Crystal, Symmetry, Method, Remark, Result
Fe3Pd8, "C2/m, no. 12", r2SCAN, -, bulk modulus 184 GPa
Ba(PF6)2, "P-4m2, no. 115", the RPA on formation and cohesion (on r²SCAN's orbitals), -, RPA atomization energy per atom 4.14 eV atom⁻¹; compound formation energy from RPA total energies -2.99 eV atom⁻¹
Rb2ZnH4, "Pnma, no. 62", r2SCAN, -, formation enthalpy -0.33 eV atom⁻¹
NiVO4, "C2/m, no. 12", r²SCAN+U, the magnetic order is undecided, maximum magnetic moment on an individual atom 1.06 μB; spontaneous magnetization 0.17 T; absolute value of the spin polarization at EF 100 %; energy by which FM order is favored over the best competing order 1.9 meV per magnetic atom
Mg8PdPt2, "C2/m, no. 12", r2SCAN, the crystal is unstable, reaction energy ΔEr for decomposition yielding solid Mg -0.26 eV per Mg atom
Th3Pd2Si4, C2/m, r2SCAN, -, shear modulus G 67 GPa; Young's modulus 170 GPa
MgCoNi, "Amm2, no. 38", r²SCAN+rVV10, -, maximum magnetic moment on an individual atom 1.85 μB; spontaneous magnetization 0.60 T; absolute value of the spin polarization at EF 41 %; energy by which FM order is favored over the best competing order 20 meV per magnetic atom
α-MnAs, "P63/mmc, no. 194", r2SCAN, -, shear modulus G 45 GPa; Young's modulus 110 GPa
Al2CS, "I-42d, no. 122", diffusion Monte Carlo on cohesion (with LDA's fixed nodes), -, DMC cohesive energy 5.19 eV atom⁻¹
ZnIn2SnP4, "I-4, no. 82", "r²SCAN, without spin-orbit coupling, at 300 K", -, conduction-band density of states effective mass 0.09 m_0; density of states effective mass of holes mdh 1.24 m_0
TeF6, Pnma, HSE06, -, calculated smallest direct gap 7.16 eV
LaPd5Sb, "P4/mmm, no. 123", r²SCAN+rVV10, -, volume per atom 18.7 Å3/atom